Calculated properties

crystal & case & method & remark & result \\
\hline
the gas-phase dissociation SiF3(NCO)⁻ → SiF3⁻ + NCO & - & ωB97M-V//ωB97X-D3(BJ) & not checked against measurements & reaction energy for dissociation at 0 K 3.23 eV \\
Si(100)-p(2×2) (clean, buckled dimers) & band of the Si-O stretch of O bonded to Mo and Si (mixed with the Mo-O stretch of O bonded to Mo and Si; one mode per cell) at the reacting site after the step MoO2Cl2 → MoO2Cl* + Cl*, 1.2 nm² surface cell & r2SCAN+rVV10 & the product may have lower forms & d$_{avg}$ of the bonds involved in the stretching mode 1.676 Å; bond-parallel Cartesian force constant k$_{∥}$ between the two bonded atoms 18.5 eV/Å²; participation of the named motion in the band 78 % \\
methylated amorphous SiO2 (a model of SiOCH), with 2.8 Si-CH3 and 1.4 OH per nm² & reaction OH* + CF3C2H4SH → C3H4F3S* + H2O, 1.45 nm² cell & r2SCAN+rVV10 & one patch of a glass that a learned potential made; the slab may have a lower form & d$_{TS}$(H–O) of the bond formed in the reaction 1.11 Å; d$_{TS}$(Si–S) of the bond formed in the reaction 2.45 Å; d$_{TS}$(S–H) of the bond cleaved in the reaction 1.77 Å; d$_{TS}$(Si–O) of the bond cleaved in the reaction 1.79 Å; TS imaginary frequency (lower bound) 511 1/cm; ZPE correction to the transition-state energy, relative to the separated reactants -0.01 eV \\
C(CHCH$_{2}$)CHCHCHCHCH ring adsorbed on Ru(0001) & - & optB88-vdW//rev-vdW-DF2 & the same calculation in rev-vdW-DF2 missed its lab check on binding energies & harmonic free energy of adsorption at 10 Pa and 200 °C -1.95 eV; harmonic free energy of adsorption at 10 Pa and 300 °C -1.63 eV; harmonic free energy of adsorption at 10 Pa and 400 °C -1.32 eV \\